DFT results

DFT (r2SCAN) gives germanium substituting for silicon in cubic SrIrSi (No. 198) (site fraction 1/8) a substitutional energy of 0.35 eV.
DFT-PBEsol predicts that the (100) surface of tetragonal Fr5AuBr4 (No. 139) (slab thickness = 7.8 Å) has an electron affinity (EA) of 2.21 eV.
SCAN+rVV10 gives RbTlAu2I4 (I222) (remark: doubtful: the result may owe much to the strain of another method's geometry) a calculated band gap Eg of 2.96 eV.
DFT-PBEsol gives monoclinic KTcO3 (No. 11) (remark: without LO-TO splitting) an ω_max(Γ) of 937 1/cm.
DFT-PBEsol gives the (110) surface of tetragonal TiTaWRu (No. 99) (slab thickness = 8.9 Å) a work function of 4.67 eV.
DFT (r2SCAN) predicts that hafnium substituting for titanium (site 4 of 5) in monoclinic Ti5VC2N4 (No. 8) (site fraction 1/15) has a lattice parameter a of 10.00 Å, a lattice constant b of 3.013 Å, a length of lattice vector c of 8.529 Å, a mean dopant-site bond length (CN = 6) of 2.160 Å and a relative change in mean atomic volume of 1.635 %.
hybrid DFT (HSE06) predicts that calcium substituting for rubidium in cubic Rb2KCoH6 (No. 225) (site fraction 1/8) (remark: doubtful: it includes the strain energy of another functional's geometry) has a substitutional energy of 1.03 eV.
r2SCAN+D3(BJ)-ATM gives tungsten substituting for magnesium in karrooite (magnesium dititanate) (site fraction 1/6) a substitutional energy of 5.09 eV.
HISS gives the (0001) surface of rhombohedral Fe3Ni (No. 166) (slab thickness = 4.8 Å) a net magnetization of 2.51 μB/atom.
GW (G₀W₀@r2SCAN) gives an atomically thin sheet of monoclinic PbSnS2 (No. 14) (number of layers: 3) a calculated band gap Eg of 1.80 eV. Experimentally, bulk PbSnS2 (Pnma) has an optical gap of 1.05 eV.
PBEsol+DMFT predicts that a neutral vacant iron site in tetragonal CaFe4Al8 (No. 139) (simulation box of 26 atoms) has a largest screened d-shell local moment in the paramagnetic phase of 1.298 μ_B and a largest unscreened (instantaneous) d-shell local moment of 2.035 μ_B.
r2SCAN+D3(BJ) predicts that iodine substituting for sulfur in tetragonal germanium disulfide (GeS2) (No. 137) (site fraction 1/16) has a substitutional energy of 1.59 eV.
DFT (r2SCAN) predicts that Zn substituting for Al (next to 9 Al and 3 Cu) in Ag3Cu2Al3 (R3m) (1 in 12) has an electronic density of states near the Fermi level (within about 0.4 eV) of 0.265 states/eV per atom.
DFT-PBEsol gives the (10-10) surface of epsilon-tantalum nitride (No. 189) (slab thickness = 16.5 Å) a calculated band gap Eg of 0.00 eV. When bulk TaN (ε, hexagonal, P-62m) is measured, the band gap is 0 eV (a metal, no gap).
DFT (r2SCAN) predicts that Hf2S (Cmcm) has a lattice parameter a of 3.372 Å, a lattice constant b of 5.844 Å, a length of lattice vector c of 11.72 Å, a density of 11.19 g cm⁻³, a ⟨dNN⟩ of 2.622 Å and a mean separation ⟨d⟩ between hafnium and its 3 closest neighbors of 2.622 Å. Experimentally, Hf2S (P63/mmc) has a density of 11 g/cm³ (x-ray).
DFT (r2SCAN) gives tetragonal TiSiC2 (No. 115) a calculated maximum bandgap in the neighbourhood of the Fermi energy of 0.823 eV and a calculated HOMO-LUMO energy gap ΔEHL of 0.823 eV.
optB88-vdW gives rhombohedral Ca3Zn5Ru2O12 (No. 155) a calculated band gap Eg of 0.00 eV.
r2SCAN+rVV10 predicts that an atomically thin sheet of 2H-cadmium iodide (No. 164) (number of layers: 2) has a cleavage energy Ecl of 0.20 J m-2.
hybrid DFT (HSE06) predicts that Pt2PdAl (P4/mbm) has an electronic density of states near the Fermi level (within about 0.4 eV) of 0.439 states/eV per atom.
DFT (r2SCAN) predicts that the (100) surface of SrAgCu (I-4m2) (6.4 Å film) has a ⟨dNN⟩ of 2.713 Å, a vertical distance between the film's topmost and bottommost nuclei of 4.407 Å and a minimum atomic pair distance r_min of 2.362 Å.
TM predicts that a neutral vacant indium site in hexagonal Nb4InGaC2 (No. 187) (32-atom simulation cell, with respect to the elemental phases) (remark: doubtful: it includes the strain energy of another functional's geometry) has a ΔEf of 2.76 eV.
r2SCAN+SOC gives the (11-20) surface of trigonal YbZn2As2 (No. 164) (slab thickness = 6.2 Å) an electronic density of states near the Fermi level (within about 0.2 eV) of 2.638 states/eV per atom.
DFT-PBEsol gives a slab model of the (0001) surface of germanium nitride (Ge3N4) (thickness t ≈ 8 Å) a lattice parameter a of 8.093 Å, a ⟨dNN⟩ of 1.812 Å and a separation of the outermost nuclei along the surface normal of 6.902 Å.
DFT (r2SCAN) gives a slab model of the (001) surface of MgZrSb (approximately 7 Å thick, indexed in the unit cell of the ordered structure) a work function of 3.48 eV.